{"compound": "Si dangling bond (backed by three O) with Al in place of the Si near the interface of SiO2 on Si0.75Ge0.25(110) strained to Si", "system": "4.3 Å into the amorphous SiO2 from interface 2", "method": "HISS", "remark": "one site in one model; a hybrid's energy for a metal is a doubtful reference; not checked against measurements", "passivation reaction energy (negative if exothermic) exchanging atoms with fcc Al and Si (Fermi level at mid-gap of Si0.75Ge0.25) [eV]": -1.62}